DFT results

| Crystal | Space group | Theory | Volume [Å3/atom] |
|---|---|---|---|
| ScAgIn₂ | Fm3̄m | r2SCAN-L | 22 |
| InGa₅P₆ | P31m | AM05 | 21 |